First-principles data

compound; space group; case; functional; result
wurtzite AlN; P63mc; Ca on Al's site; HSE06; "charge-state transition level (1+/0) referenced to the VBM 0.46 eV; charge-state transition level (1+/0) under the CBM 5.14 eV; charge-state transition level (0/1−) referenced to the VBM 1.03 eV; charge-state transition level (0/1−) under the CBM 4.57 eV"
strontium nickel phosphide (SrNi2P2); I4/mmm; point defect V_Sr^0, Sr-rich chemical potentials; r2SCAN; energy of formation 3.38 eV
Nb3Sb2Te5; I-43m; point defect V_Te, 8c (0.34, 0.34, 0.34); r2SCAN with HSE06 band edges; "number of unpaired electrons (q = +2) 0.00; number of unpaired electrons (q = +1) 1; number of unpaired electrons (q = 0) 0.00; number of unpaired electrons (q = -1) 1; number of unpaired electrons (q = -2) 0.00; number of unpaired electrons (q = -3) 1"
chalcopyrite AgAlSe2; I-42d; point defect V_Se; HSE06; "charge-state transition level (2+/0) referenced to the VBM 0.94 eV; charge-state transition level (2+/0) under the CBM 1.37 eV; charge-state transition level (0/1−) referenced to the VBM 1.98 eV; charge-state transition level (0/1−) under the CBM 0.32 eV"